{"formula": "tetragonal NbAl3 intermetallic", "sg": "I4/mmm", "case": "vacancy-assisted rhenium migration, starting from Re on Al's site and a vacancy of Al, whose lowest pair has Re moved to Nb's site, rich limits set by the pure elements or spontaneous vacancies, ignoring other compounds", "xc": "RPBE on r2SCAN geometries", "remark": "the same calculation in r2SCAN missed its lab check; an upper bound; diffusion in real samples may be far faster", "activation energy of diffusion with equilibrium vacancies, Nb-rich [eV]": 2.26, "activation energy of diffusion with equilibrium vacancies, Al-rich [eV]": 2.82}
{"formula": "CH3CH2I(ad) on an Ir(111) slab preloaded with 1.9 C5H4Et groups per nm²", "case": "1.61 nm² cell", "xc": "RPBE//rev-vdW-DF2", "remark": "the same calculation in rev-vdW-DF2 missed its lab check on clean surfaces", "adsorption energy ΔE_ads (exothermic negative) [eV]": -0.07}
{"formula": "β-Si3N4", "case": "(Si_{N} + H_{i}) complex, on the N site with 3 Si neighbours at a mean 1.74 Å, net spin 0 μB at charge 0 and 1 μB at charge -1", "xc": "hybrid DFT (HSE06)", "remark": "one charge is never the lowest (negative U); one vibration describes it poorly; such values missed their lab check", "electron–phonon coupling strength (Huang–Rhys factor) in charge state 0, from the geometry of charge state -1": 39, "effective phonon energy at charge 0, 0/-1 configuration coordinate [meV]": 43, "electron–phonon coupling strength (Huang–Rhys factor) in charge state -1, from the geometry of charge state 0": 22, "effective phonon energy at charge -1, 0/-1 configuration coordinate [meV]": 41, "PL FWHM (0 K, hole capture, initial charge -1) [eV]": 0.59}
{"formula": "reaction Sc(Me-amd)Cp2* → ScCp2* + Me-amd* on Al/Sc-terminated Al3Sc(111) precovered with 2.0 Me-amd per nm²", "case": "2.03 nm² cell, Me-amd: N,N'-dimethylacetamidinate", "xc": "RPBE//rev-vdW-DF2", "remark": "the reactant is unbound in this method, so this means little", "activation energy from the adsorbed reactant [eV]": 4.09}
{"formula": "a Ga dangling bond (backed by three N) near the interface of Al2SiO5 on GaN(0001)", "case": "0.9 Å into the GaN from interface 1, the Ga face, (0001), of GaN against Al2SiO5, total charge 0, reaction: Ga-H + H′2 → Ga-H′ + HH′", "xc": "RPBE", "remark": "one path at one site in one model; not checked against measurements", "forward energy barrier [eV]": 0.93, "reverse barrier [eV]": 0.64, "reaction energy ΔEr (EFS − EIS) [eV]": 0.29}
{"formula": "bare TiN(100)", "case": "one impact of a neutral 5 eV H atom, incident along the normal, on a line that passes 1.08 Å from N at the top and 1.12 Å from Ti 0.2 Å below the top, slab at 0 K, at the moment of the greatest force on the projectile", "xc": "RPBE on r2SCAN geometries", "remark": "not checked against measurements; one trajectory, not a mean; leaves out the loss to the electrons, which may be larger", "E_pot − E_pot(slab at rest, projectile at ∞) [eV]": 4.11}
{"formula": "a-Ga-Zn-O (cation ratio Ga:Zn = 2:1)", "case": "O atom (bonded to 3 Ga; 2.74 Å from the defect) at an O vacancy holding one H (charge +1; as H on metal; the missing O was bonded to 3 Ga; nearest metals Ga at 1.8 Å, Ga at 1.9 Å, Ga at 2.8 Å, Ga at 3.5 Å and Ga at 3.7 Å)", "xc": "HSE06 on r2SCAN geometries", "remark": "such values missed their lab check; a learned potential made the glass; includes a lasting rearrangement of the glass", "¹⁷O QCC (C_Q) [MHz]": 6.64}
{"formula": "α-cristobalite SiO2(101) with 4.9 single silanols per nm²", "case": "band of the bend of OH bonded to Hf (mixed with the torsion of OH bonded to Si; the higher in wavenumber of 2 such; one mode per cell) at the reacting site after the step O-Hf(C5H5)(OH)2* + H2O → O-Hf(OH)3* + CpH (earlier: HfCp(NMe2)3 binds at O-H and loses NMe2 as HNMe2, then H2O replaces the grafted group's NMe2 with OH, releasing HNMe2 (twice)), 1.6 nm² cell", "xc": "r2SCAN+rVV10", "remark": "not checked against measurements; the product may have lower forms; less sure, as it couples to atoms that were held", "IR intensity per cell with the field normal to the surface [km/mol]": 2.0}
{"formula": "monoclinic InGaZnO4 (indium gallium zinc oxide)", "sg": "P2/m", "case": "(W_{In} + v_{Ga}) complex, with its cations ordered, on the In site with 6 O neighbours at a mean 2.19 Å, net spin 0 μB at charge 0 and 1 μB at charge -1, in a metastable form at charge 0", "xc": "r2SCAN + one-dimensional multiphonon theory with HSE06 coupling", "remark": "the same atoms are lower as another defect; one charge would lose its carrier to a band; such values missed their lab check badly, and real capture can be far faster", "electron capture cross-section σn at room temperature via direct multiphonon emission, defect charge q = 0 before capture [cm²]": 7.1e-22}
{"formula": "amorphous In-Ga-Zn-O (In:Ga:Zn = 1:3:6)", "case": "Zn atom (bonded to 5 O; 3.73 Å from the defect) at an O vacancy holding one H (charge -1; as H on metal; the missing O was bonded to 1 In, 1 Ga and 2 Zn; nearest metals Zn at 1.5 Å, Ga at 1.7 Å, Zn at 2.0 Å, In at 2.6 Å and Ga at 3.5 Å)", "xc": "LAK on r2SCAN geometries", "remark": "such values missed their lab check; a learned potential made the glass; metals trap two of the electrons, and in HSE06 such forms are almost never as stable as charge +1; the sign means little, as η is near 1", "⁶⁷Zn NMR quadrupolar coupling parameter C_Q [MHz]": -5.4}
{"formula": "alpha-Al2O3", "sg": "R-3c", "case": "C on O's site next to C on O's site, charge 0, spin 1, about C1 symmetry", "xc": "DD-PBE0 on HSE06 geometries", "remark": "such values missed their lab check; not corrected for spin contamination; values under 150 MHz may be the supercell's", "spin-spin contribution to the zero-field splitting D [MHz]": 8452, "magnitude of the transverse zero-field splitting from dipolar spin-spin coupling alone [MHz]": 79}
{"formula": "Ag substituting for Al at the Σ5 (310)[001] symmetric tilt grain boundary in θ-CuAl2", "case": "substituting on the most open Al site, one solute atom per 0.91 nm²", "xc": "DFT (r2SCAN)", "remark": "not checked against measurements", "energy change on moving the solute from a substitutional site in bulk CuAl2 to the segregation site [eV]": -0.49}
{"formula": "amorphous In-Ga-Zn-O (In:Ga:Zn = 3:2:1)", "case": "In atom (bonded to 5 O; to 6 O without the defect; 2.50 Å from the defect) at an O vacancy (charge 0; the missing O was bonded to 3 In; nearest metals In at 1.9 Å, In at 1.9 Å, In at 2.5 Å, In at 3.0 Å and Ga at 3.4 Å)", "xc": "DFT (r2SCAN)", "remark": "such values missed their lab check, which had only other elements; a learned potential made the glass", "indium-115 quadrupolar coupling C_Q [MHz]": 190, "quadrupole asymmetry parameter η": 0.55}
{"formula": "HfZrO4 (hafnium zirconium oxide)", "sg": "Pc", "case": "(W_{Hf} + Y_{Hf}) complex, polar orthorhombic phase, Hf and Zr in alternate (001) planes, charge 0, spin 1/2, about C1 symmetry, nucleus: Y with 7 O at 2.15 to 2.36 Å, part of the defect, 3.8 Å from the atom with the most spin", "xc": "DD-PBE0 on HSE06 geometries", "N↑ − N↓ in the atom's Voronoi cell [electrons]": 0.002}
{"formula": "H-terminated Ge(100)-(2×1) (one H per dimer atom)", "case": "etch step (*Ge)GeBr3 → *GeBr + GeBr2(g) (GeBr2 leaving; once the site has reacted with 2 HBr), 1.28 nm² cell", "xc": "r2SCAN+rVV10", "remark": "may include the relief of strain in an etched pit", "Δμ per cell along the outward normal (final minus initial surface, any gaseous product removed) [e Å]": 0.24}
{"formula": "CF adsorbed on Ru(0001) with an N precoverage of 5.9 nm⁻²", "case": "1.02 nm² cell", "xc": "r2SCAN+rVV10//rev-vdW-DF2", "remark": "the same calculation in rev-vdW-DF2 missed its lab check on clean surfaces", "formation energy referenced to gas-phase CH4, HF and H2 [eV]": 1.70, "adsorption energy difference from the bare surface (positive if weaker) [eV]": 0.58}